Cr migration by the interstitial mechanism in Si2N2O (Cmc21) (path: the lowest for long-range travel along one line, charge +2) was studied in r2SCAN meta-GGA (remark: a rival form or path lies close; the supercell may bias an open shell's anisotropy; not checked against measurements), where its strain derivative of the migration barrier for biaxial strain in the (001) plane (tensile positive) equals -30 meV/% and its strain derivative of the migration barrier for uniaxial stress along [100] (tensile strain positive) equals -9 meV/%.